Computed values

Q: What does SevenNet-0 (machine-learned potential) give for Cu2Mo2O7 (P-1)?
A: The lowest zone-center optical phonon frequency (negative if imaginary) is 43.34 cm⁻¹.

Q: What does PBEsol give for a 2D sheet of SSeTi (uniaxial strain of +4% in the sheet plane, transverse to the shortest primitive vector, no Poisson relaxation)?
A: The lowest zone-center optical phonon frequency (negative if imaginary) is 135.8 cm⁻¹.

Q: What does PBEsol give for Li2SiTe4Zn (I-42m)?
A: The lowest zone-center optical phonon frequency (negative if imaginary) is 47.68 cm⁻¹.

Q: What does MACE-MPA-0 (machine-learned potential) give for La3Co2O7 (I4/mmm)?
A: The lowest zone-center optical phonon frequency (negative if imaginary) is -65.08 cm⁻¹.

Task: estimate the PET-OMAD-S (machine-learned potential) result for a sheet of ZnCl2.
Answer: lowest zone-center optical phonon frequency (negative if imaginary) 120.2 cm⁻¹

Q: What does PBEsol give for LuCr2AlO6 (R3)?
A: The lowest zone-center optical phonon frequency (negative if imaginary) is 149.7 cm⁻¹.

Task: estimate the LDA result for AuInSe2 (I-42d).
Answer: lowest zone-center optical phonon frequency (negative if imaginary) -27.78 cm⁻¹

Task: estimate the HSE06 result for Cu2Pt5Zr (I4/mmm).
Answer: lowest zone-center optical phonon frequency (negative if imaginary) 92.87 cm⁻¹

Task: estimate the SevenNet-l3i5 (machine-learned potential) result for CaO6PdSe2 (C2/c).
Answer: lowest zone-center optical phonon frequency (negative if imaginary) 47.21 cm⁻¹

Task: estimate the PET-OMAD-S (machine-learned potential) result for Al2CaTe4 (I422).
Answer: lowest zone-center optical phonon frequency (negative if imaginary) 46.93 cm⁻¹

Q: What does MACE-MPA-0 (machine-learned potential) give for In4La2Pb2Rh (I4/mmm)?
A: The lowest zone-center optical phonon frequency (negative if imaginary) is 36.86 cm⁻¹.

Q: What does PBEsol give for Ge4MnTe5 (I4) (remark: not the ground state)?
A: The lowest zone-center optical phonon frequency (negative if imaginary) is 36.31 cm⁻¹.

Task: estimate the PBEsol result for Ag4Zn3 (I4/mmm).
Answer: lowest zone-center optical phonon frequency (negative if imaginary) 65.57 cm⁻¹

Q: What does PBEsol give for Ag2Pt3Ti (Cmmm)?
A: The lowest zone-center optical phonon frequency (negative if imaginary) is 91.59 cm⁻¹.

Task: estimate the PET-OMat-S (machine-learned potential) result for AuCaIrLa (Amm2).
Answer: lowest zone-center optical phonon frequency (negative if imaginary) 58.97 cm⁻¹

Q: What does PBEsol give for Cl4Li2Mn (I-4)?
A: The lowest zone-center optical phonon frequency (negative if imaginary) is 73.64 cm⁻¹.

Task: estimate the MACE-MPA-0 (machine-learned potential) result for Hf5Mn4Ru (P4/mmm).
Answer: lowest zone-center optical phonon frequency (negative if imaginary) 47.38 cm⁻¹

Q: What does r²SCAN give for NaHgTe (C2/m)?
A: The lowest zone-center optical phonon frequency (negative if imaginary) is 37.69 cm⁻¹.

Q: What does PET-MAD-S 1.6 (machine-learned potential) give for CdHfRh4Zn2 (P4/mmm)?
A: The lowest zone-center optical phonon frequency (negative if imaginary) is 88.49 cm⁻¹.

Task: estimate the r²SCAN result for Li6O6W (R-3) (at the lattice parameters of Li6UO6).
Answer: lowest zone-center optical phonon frequency (negative if imaginary) 52.43 cm⁻¹, mean clamped-ion dielectric constant 3.030, orientationally averaged refractive index in the long-wavelength limit 1.741 and Δn (n_e − n_o) -0.053

Task: estimate the r²SCAN result for Co2GeNi (P4/mmm).
Answer: lowest zone-center optical phonon frequency (negative if imaginary) 145.1 cm⁻¹

Task: estimate the PBEsol result for Au3Cu2 (R-3m).
Answer: lowest zone-center optical phonon frequency (negative if imaginary) 41.05 cm⁻¹

Q: What does HSE06+D3(BJ) give for CI2OS (P2_1/c)?
A: The lowest zone-center optical phonon frequency (negative if imaginary) is 23.11 cm⁻¹.

Task: estimate the PET-MAD-S 1.6 (machine-learned potential) result for Zn4Te2SSe (Cm).
Answer: lowest zone-center optical phonon frequency (negative if imaginary) 48.44 cm⁻¹